Within GW (G0W0 from r2SCAN), rhombohedral B4C (R-3m) is found to have a calculated least direct gap of 2.68 eV, a quasiparticle weight at valence top of 0.79 and a quasiparticle weight at conduction bottom of 0.78. Experiment gives it a band gap of 2.09 eV (optical measurements).